DFT results

compound & system & functional & remark & CTL (+4/+2) relative to the o-Hf$_{0.5}$Zr$_{0.5}$O$_{2}$ VBM [eV] \\
\hline
O vacancy decorated with 2 H atoms in the interfacial region of orthorhombic Hf$_{0.5}$Zr$_{0.5}$O$_{2}$(100) on amorphous SiO$_{2}$ & 0.6 Å into the amorphous SiO2 from interface 1 & TASK & one site in one model; the passivant doesn't stay bonded at the defect; includes a wider rearrangement of the stack; the same calculation in HSE06 missed its lab check & 2.76 \\